Simulation summary

clean Ru(0001), reaction Ta(NMe2)5 → C10H29N5Ta* + H* (by C-H scission; Ta(NMe2)5 = pentakis(dimethylamido)tantalum), 10 Pa gas pressure, 1.01 nm² cell | transition-state theory on r2SCAN+rVV10 (remark: this method missed its lab check on sticking probabilities; with estimated vibrations) | log10 of the net rate per site in s⁻¹, ignoring competing reactions (150 °C) 4.1 | log10 of the net rate per site in s⁻¹, ignoring competing reactions (250 °C) 4.1 | log10 of the net rate per site in s⁻¹, ignoring competing reactions (350 °C) 4.0 | log10 of the net rate per site in s⁻¹, ignoring competing reactions (450 °C) 4.0